Calculated properties

crystal	system	method	remark	result
amorphous SiO$_2$ with a surface OH concentration of 4.1 × 10¹⁴ cm⁻²	etch step (*O)2Si(OH)2 + H2O(g) → (*O)Si(OH)3 + *OH (H2O breaking the Si-O back bond; once the site has reacted with 1 H2O), Si center with Si-O distances of 1.61, 1.63, 1.63 and 1.63 Å before reaction, 1.63 Å bond cleaved, 1.45 nm² simulation cell	transition-state theory on HSE06-D3(BJ)//r²SCAN+rVV10	r2SCAN+rVV10 missed its lab check on barriers; one patch of a glass that a learned potential made; one site of one small amorphous model; the surface is metastable, as it has a lower form	common logarithm of the rate in s⁻¹ per empty site for crossing the barrier from the gas at 1 Torr and 250 °C -8.2; common logarithm of the rate in s⁻¹ per empty site for crossing the barrier from the gas at 1 Torr and 600 °C -4.2; log₁₀ of the surface reaction rate constant k (s⁻¹) from the adsorbed state at 25 °C -15.7; log₁₀ of the surface reaction rate constant k (s⁻¹) from the adsorbed state at 250 °C -3.9; log₁₀ of the surface reaction rate constant k (s⁻¹) from the adsorbed state at 600 °C 2.4
H-terminated Si$_{0.5}$Ge$_{0.5}$(100)-(2×1) with one H per dimer atom	etch step (*Ge)(*GeH)(*Si)SiF + HF(g) → (*Ge)(*GeH)SiF2 + *SiH (HF breaking the Si-Si back bond), Si site with initial bond lengths Si–F 1.61 Å, Si–Si 2.36 Å, Si–Ge 2.40 and 2.46 Å, cleavage of the 2.36 Å bond, 1.22 nm² surface cell	transition-state theory on r²SCAN+rVV10	this method missed its lab check on barriers; one random arrangement of the alloy	common logarithm of the rate in s⁻¹ per empty site for crossing the barrier from the gas at 1 Torr and 25 °C -15.0; common logarithm of the rate in s⁻¹ per empty site for crossing the barrier from the gas at 1 Torr and 250 °C -7.3; common logarithm of the rate in s⁻¹ per empty site for crossing the barrier from the gas at 1 Torr and 600 °C -3.0; log₁₀ of the surface reaction rate constant k (s⁻¹) from the adsorbed state at 25 °C -11.4; log₁₀ of the surface reaction rate constant k (s⁻¹) from the adsorbed state at 250 °C -1.1; log₁₀ of the surface reaction rate constant k (s⁻¹) from the adsorbed state at 600 °C 4.3
Si(111), with one Cl on each top Si atom	etch step H(g) → H (on its neighbour Si), with none of the surface's bonds parted (the first reaction of H• near the Si-Si back bond of (*Si)3SiCl), 1.15 nm² cell	transition-state theory on HSE06-D3(BJ)//r²SCAN+rVV10 with a ωB97M-V cluster correction	r2SCAN+rVV10 missed its lab check on barriers; another bond may react more easily; semilocal DFT tends to lower or remove radicals' barriers; the saddle may be that of another motion	log10 of the pseudo-first-order rate constant in s⁻¹ per free site, from the gas at 1 Torr and 25 °C -0.7; log10 of the pseudo-first-order rate constant in s⁻¹ per free site, from the gas at 1 Torr and 250 °C 1.8; log10 of the pseudo-first-order rate constant in s⁻¹ per free site, from the gas at 1 Torr and 600 °C 3.1
hydrogen-passivated Ge(100)-2×1 surface with one hydrogen atom on each dimer atom	etch step (*Ge)2(*GeH)GeH + MeOH(g) → (*Ge)2(*GeH)Ge(OCH3) + H2(g) (MeOH replacing H), in-plane cell area of 1.28 nm²	transition-state theory on RPBE//r²SCAN+rVV10	r2SCAN+rVV10 missed its lab check on barriers	common logarithm of the rate in s⁻¹ per empty site for crossing the barrier from the gas at 1 Torr and 25 °C -28.6; common logarithm of the rate in s⁻¹ per empty site for crossing the barrier from the gas at 1 Torr and 250 °C -15.5; common logarithm of the rate in s⁻¹ per empty site for crossing the barrier from the gas at 1 Torr and 600 °C -8.3